Computed values

## NiRu3Si8 (Pm-3m)
optB88-vdW results
volume: 15 Å³/atom

## CoRe3(10-10) surface (P63/mmc), 13.8 Å film
PBEsol results
remark: doubtful: it includes the strain energy of another functional's geometry
surface energy: 3.8 J/m2